formula, functional, remark, ΔE_r (each adsorbed species calculated separately) [eV]
the reaction AlH(CH3)2* → Al(CH3)2* + H* on Al/Ni-terminated NiAl(110), r2SCAN+rVV10//rev-vdW-DF2, this method puts whole depositions too far uphill, -0.14